Calculated properties

compound & space group & system & functional & remark & result & observed \\
\hline
scandium cadmium indium oxide (ScCdInO$_4$) & No. 160 & - & GGA-PBEsol & - & bulk modulus B$_0$ 146 GPa & - \\
MgPb intermetallic & No. 123 & +3.6% biaxial strain in the (001) plane & LDA & doubtful & strain energy 4.742 meV per atom & - \\
η-AuSn$_4$ & No. 68 & - & GGA-PBEsol & - & formation energy from the elements -0.14 eV atom⁻¹ & AuSn4 (phase not stated): formation enthalpy -9.25 kcal/mol (298.15 K) \\
samarium manganese silicide (Sm$_2$Mn$_3$Si$_5$) & No. 72 & - & GGA-PBE & - & formation energy from the elements -0.56 eV atom⁻¹ & - \\